Calculated properties

* free-standing (001) slab of polar orthorhombic (Pca21) ZrO₂ with 8 cation layers, [001] polar axis, adsorbate-free, equilibrium in-plane lattice, areas and face polarity taken before relaxation: HSE06 on r2SCAN+rVV10 geometries (remark: not checked against measurements; the film left that phase as it relaxed, and what it became depends on the search; the k-mesh can miss a band edge) ionization energy at the positive polar face 8.44 eV, E_vac − E_VBM at the negative polar surface 8.44 eV, P+ surface electron affinity 3.14 eV, electron affinity (negative polarization face) 3.13 eV, theoretical bandgap energy (counting any surface states) 5.31 eV
* a free-standing (110) film of 2 cation layers cut from polar orthorhombic (Pmn21) HfO2, indexed on a 3.4 × 5.1 × 3.8 Å cell, bare: r2SCAN+rVV10 (remark: not checked against measurements; the k-mesh can miss a band edge) E_vac − E_VBM averaged over both surfaces 6.76 eV, EA (average of both surfaces) 2.43 eV, theoretical bandgap energy (counting any surface states) 4.33 eV
* free-standing (100) slab of polar orthorhombic (Pca21) Hf₀.₅Zr₀.₅O₂ with 6 cation layers, spontaneous polarization along c, Hf and Zr on alternating atomic planes, substitutional NH on O sites at 2 per 26 Å² of each surface: one-shot HSE06 on r2SCAN+rVV10 orbitals and geometries (remark: this method missed its lab check; sensitive to the arrangement of H; the k-mesh can miss a band edge) ionisation energy from the bulk band edge (polarisation's positive face) 6.57 eV, ionisation energy I from bulk Ev at the surface with negative bound charge 6.74 eV